Computed values

## Mn5Ge3 [P63/mcm]
r2SCAN meta-GGA results
resistivity times mean free path: 21.9 10⁻¹⁶ Ω m²
resistivity times mean free path, along the best axis: 16.9 10⁻¹⁶ Ω m²
resistivity times mean free path, along the worst axis: 25.7 10⁻¹⁶ Ω m²
spin polarisation of the current, negative for the minority spin: 46 %

## Au3N4Ti6 [R3m, no. 160]
r2SCAN meta-GGA results
resistivity times mean free path: 28.8 10⁻¹⁶ Ω m²
resistivity times mean free path, along the best axis: 20.4 10⁻¹⁶ Ω m²
resistivity times mean free path, along the worst axis: 163.4 10⁻¹⁶ Ω m²
spin polarisation of the current, negative for the minority spin: 0.00 %